Calculated properties

[r²SCAN] GaBe2CuTe4 (I-4, tetragonal): electronic permittivity by r2SCAN = 8.64
[r²SCAN] RbAsCl6 (F-43m, cubic): electronic permittivity by r2SCAN = 2.93
[r²SCAN] BeSiO3 (Cc): electronic permittivity by r2SCAN = 2.56
[r²SCAN] CaIn2P2 (P63/mmc): electronic permittivity by r2SCAN = 10.08
[r²SCAN] ZB gallium arsenide: electronic permittivity by r2SCAN = 11.64; vs measured: electronic permittivity = 10.9 (used at 9-11 um)
[r²SCAN] ZnSiAs2 (zinc silicon arsenide) (P-4m2, tetragonal): electronic permittivity by r2SCAN = 11.47; vs measured: ZnSiAs2 (I-42d): electronic permittivity = 10.308 (in the basal plane)
[r²SCAN] NbMnTe (F-43m, cubic): electronic permittivity by r2SCAN = 27.13
[r²SCAN] LiMgAlF6 (P312): electronic permittivity by r2SCAN = 1.98